Within a mean-field microkinetic model on optB88-vdW//rev-vdW-DF2 (worse than guessing on published processes), thermal ALD of MoSi2 on Mo/Si-terminated tetragonal MoSi2(110) from MoF6, then Si2Cl6, then H2 (doses: 10 Pa for 2 s then 100 Pa for 10 s then 100 Pa for 10 s, with 5 s purges) (remark: this model missed its lab check; some by-products' volatility is assumed; saturation is unsure, as dense layers rebuild the surface; the window has gaps; a dose's limit may be the assumed depth at some temperatures) is found to have an ALD window upper limit (scan range 50–400 °C) of 400 °C.
thermal ALD of Mo on Mo(111) from Mo(PhEt)2, then O3 (doses: 10 Pa for 2 s then 100 Pa for 10 s, with 5 s purges, PhEt: ethylbenzene) was studied in a mean-field microkinetic model on r2SCAN+rVV10//rev-vdW-DF2 (worse than guessing on published processes) (remark: this model missed its lab check; the growth of metal is probably false, as such processes give oxides; the precursor already loosens a ligand as it lands; the model has no sink for the precursor's carbon, so any that stays limits growth; no sign that the precursor is stable; saturation is unsure, as dense layers rebuild the surface; near this end, growth that counts as self-limited may still rise with the dose), where its ALD window upper limit (scan range 50–400 °C) equals 400 °C.